compound  space group  case  functional  DOS near E_F (about ±0.4 eV) [states/eV per atom]
triclinic Al7Ti3  #2  neutral Al monovacancy (V_Al) (site 1 of 4), 30-atom cell  PBEsol  0.489
TiTa5Al2C4  P3m1  Si substituting for Al (next to 6 Al and 6 Ta), 1 in 8  r²SCAN+rVV10  0.266